Calculated properties

At the HSEsol level, a (010)-cut slab of vanadium nickel phosphide V$_4$Ni$_2$P$_3$ (~10 Å thick ({10-10} of the parent hexagonal lattice), outermost V replaced by Nb) shows a work function of 3.84 eV.
At the DFT (r2SCAN) level, Nb3VO10 in P1 shows a calculated band gap of 2.05 eV.
At the DFT (LDA) level, GdFeO3-type YTiO$_3$ shows a largest spin moment on one atom of 0.928 μB. Experiment gives it an ordered moment of 0.77 μB (powder, for Ti, low temperature, neutron diffraction).
At the PBEsol+D3 level, CdZn$_2$SeTe$_2$ in I$\bar{4}$m2 shows an electron effective mass of 0.08 electron masses.
At the DFT (LDA) level, the (0 0 1) surface plane of indium gallium aluminum sulfide InGa$_2$AlS$_6$ in C2/c (12.4 Å thick) shows an electron affinity of 4.90 eV.
At the hybrid DFT (HSE06) level, a neutral N vacancy (V$_{N}$) (next to 2 N, 3 Ti and 3 Zr) in hafnium zirconium titanium nitride HfZr$_2$TiN$_4$ in P3m1 (32-atom host supercell, chemical potentials taken from the elemental phases) (remark: doubtful: it includes the strain energy of another functional's geometry) shows a formation energy of 3.07 eV.
At the DFT (r2SCAN) level, the (11$\bar{2}$0) surface plane of Pd$_3$Ni$_4$ intermetallic in R3m (6.6 Å thick) shows a magnetic moment of 0.65 μB per atom.
According to PET-OMat-S+D3(BJ) (machine-learned potential), Mg4W3TeO16 in C2 has a bulk modulus of 139 GPa.
According to hybrid DFT (HSE06), ZrNiAl-type ScRuSi (10$\bar{1}$0) (17.8 Å thick) has a density of states within about 0.2 eV of the Fermi level of 0.218 states/eV per atom.
According to BLYP, the (11-20) surface of MgLaCu2Ga2 in P-3m1 (8.5 Å film) has a density of states within about 0.2 eV of the Fermi level of 0.770 states/eV per atom.
At the DFT (r2SCAN) level, a substitutional As impurity at the Ge site (As$_{Ge}$) in barium palladium germanide BaPd$_3$Ge in Imma (1/6 substitution) shows a density of states within about 0.4 eV of the Fermi level of 0.391 states/eV per atom.
At the PET-MAD-S 1.6 (machine-learned potential) level, AgAu$_3$Hg$_4$Se$_3$S in P1 shows a bulk modulus of 31 GPa.